DFT results

ωB97M-V/C-PCM//B3LYP-D4 run on the aqueous cleavage of the Ge-O bond of Ge(OH)3-OSiH3 (a cluster model of SiGe's oxide) by acid hydrolysis with H3O⁺, 2 further explicit waters, etchant at 1 mol/L, associative path (remark: this method missed its lab check; in ωB97M-V/SMD it lies below a neighboring minimum, so is no barrier from that side; probably too high, as the hydronium must stay beside the bond) finished: Gibbs energy of the first transition state relative to the separated reactants (Ge-O forms and H transfer, 25 °C) = 37.2 kJ/mol
PBE0-D3(BJ)//ωB97X-D3(BJ) run on gaseous Ni(OOH)Cp (remark: the singlet is spin-contaminated, so the true gap may be twice this) finished: energy of the singlet relative to the triplet = 29.8 kJ/mol
r2SCAN on r2SCAN+rVV10 geometries run on clean Al(111) surface, F atom (bonded to C; F-C 1.34 Å; one of 2 alike) of intact adsorbed hexafluorobutadiene, adsorption density 0.91 nm⁻² (remark: at best metastable, as a reacted form is lower) finished: Bader charge of F (ground state) = -0.65 e, Bader charge of F (with the core hole, counting its charge) = 0.03 e, adsorbate's gain of Bader electrons with the core hole (which overstates the charge transfer) = 0.50
rev-vdW-DF2 run on CCOH adsorbed on Ir(100) (remark: this method missed its lab check) finished: formation energy (against CH4(g), H2O(g) and H2(g)) = 2.16 eV
DFT (r2SCAN) run on oxygen interfacial diffusion at the coincidence-lattice interface of Mo(110) against N-terminated TiN(111), domain-matched at 14:13 surface unit cells, 0.8° twist, TiN carrying strains of 0.2% and -2.7% (remark: this method missed its lab check; an idealized interface) finished: energy of the substitutional O above the most stable state of O there = 0.39 eV, energy of the interstitial O above the most stable state of O there = 0.00 eV
DD-r2SCAN run on c-Si, S_Si–F_i, N↑ − N↓ equivalent to 0 μB at q = +1 and 1 μB at q = 0 (remark: it has rearranged away from the named sites) finished: mass-weighted displacement ΔQ between the charge states (+1/0) = 0.37 amu^½ Å, largest displacement of an atom between the charge states (+1/0) = 0.02 Å
r2SCAN+rVV10 run on clean GaAs(110) surface after uptake of 17.7 H atoms/nm², 1.35 nm² supercell (remark: a rebuilt layer, which a real surface needn't reach; this method missed its lab check on level shifts) finished: shift of the vacuum level from the unmodified surface (against the potential deep in the slab) = -0.74 eV
DFT (PBEsol) run on Mn monomer on Rh(111) finished: distance to the nearest Rh atom (at its lowest site) = 2.44 Å, height above the clean surface's outermost atom (at its lowest site) = 1.87 Å, Bader charge (at its lowest site) = 0.63 e, magnitude of its Hirshfeld spin moment (at its lowest site) = 4.16 μB, energy in the hcp hollow less that in the fcc hollow = -0.055 eV